Calculated properties

Nb3S5 [P1] | r2SCAN + spin-orbit coupling (remark: The undoped crystal's own electrons and holes change the coefficient by 10 μV/K or more up to 10²⁰ per cm³ at 300 K, up to 10²⁰ at 600 K and up to 10²¹ at 900 K, and the second set's often at heavier doping and lower temperature too. Those values hang on the overlap, and on giving electrons and holes the same relaxation time. r2SCAN can close a real gap. HSE06 gives these bands no gap) | undoped Seebeck coefficient at 300 K: 5 uV/K | undoped Seebeck coefficient at 600 K: 23 uV/K | undoped Seebeck coefficient at 900 K: 50 uV/K
Ag2HgSeSiTe3 [Cm] | r2SCAN + spin-orbit coupling (remark: The undoped crystal's own electrons and holes change the coefficient by 10 μV/K or more up to 10¹⁸ per cm³ at 600 K and up to 10¹⁹ at 900 K, and the second set's often at heavier doping and lower temperature too. Those values, of which some even have their sign reversed, hang on the gap, and on giving electrons and holes the same relaxation time. r2SCAN usually makes a gap too narrow. HSE06 gives these bands a gap of 0.83 eV) | undoped Seebeck coefficient at 300 K: -226 uV/K | undoped Seebeck coefficient at 600 K: -191 uV/K | undoped Seebeck coefficient at 900 K: -174 uV/K